When Rb$_2$AgRhH$_6$ (P$\bar{3}$m1, No. 164) (ε$_{biax}$ = -4.5% in the (0001) plane) is calculated with hybrid DFT (HSE06), the calculated band gap is 3.43 eV.